* α-cristobalite SiO$_{2}$(101) with a single-silanol surface concentration of 4.9 × 10¹⁴ cm⁻², reaction O-La(iPrCp)2* + H2O + H2O → O-La(iPrCp)(OH)* + iPrCpH + H2O (co-reactant's ligand exchange; following O-H* + La(iPrCp)3 → O-La(iPrCp)2* + iPrCpH; the grafted La is bonded to two O and two OH of the surface), cell area 1.63 nm²: rev-vdW-DF2//r2SCAN+rVV10 (remark: r2SCAN+rVV10 missed its lab check on barriers; a higher saddle may lie on the way) transition-state energy above the adsorbed reactants 1.38 eV, ΔE‡ relative to separated reactants -0.24 eV, back-reaction barrier from the surface-bound products 0.77 eV, effective barrier with desorption included (largest climb from any state to a later one along the reaction path) 1.98 eV
* Ge(111), with one H on each top Ge atom, etch step (*Ge)Si(OH)3 + H2O(g) → *GeH + Si(OH)4(g) (H2O breaking the last Si-Ge back bond), 1.25 nm² cell: HSE06-D3(BJ)//r2SCAN+rVV10 with a ωB97M-V cluster correction (remark: r2SCAN+rVV10 missed its lab check on barriers) intrinsic activation barrier (referenced to the adsorbed reactants) 1.22 eV, E(TS) − E(separated reactants) 0.76 eV, energy barrier for the back reaction from the adsorbed product complex 1.65 eV